Calculated properties

Formula, Symmetry, Case, Functional, Remark, Result
monoclinic hafnium oxide, "P21/c, #14", "Ba(Hf)–Sn(Hf) pair, charge -1, spin 1/2, about C1 symmetry, nucleus: O with 3 Hf at 2.05 to 2.11 Å, 2.61 Å from the atom with the most spin", r2SCAN on HSE06 geometries, -, electric quadrupole interaction constant eQV_zz/h of O-17 -0.55 MHz; integrated spin magnetization in the atom's Voronoi volume 0.032 electrons
α-alumina, -, "Ge(Al)–Si(Al) pair, charge -1, spin 1/2, about C3 symmetry, nucleus: O with 3 Al at 1.80 to 1.87 Å and 1 Ge at 2.04 Å, 2.04 Å from the atom with the most spin, mean of 3 alike", r2SCAN on HSE06 geometries, this charge is never the stable one, electric quadrupole interaction constant eQV_zz/h of O-17 -2.23 MHz; integrated spin magnetization in the atom's Voronoi volume 0.024 electrons
m-zirconia, -, "Cl(O)–La(Zr) pair, charge -1, spin 1/2, on the O site with 3 Zr at a mean 2.09 Å, about C1 symmetry, nucleus: O with 4 Zr at 2.11 to 2.38 Å, 2.13 Å from the atom with the most spin", HSE06, "the sign means little, as η is near 1", electric quadrupole interaction constant eQV_zz/h of O-17 0.51 MHz; η 0.90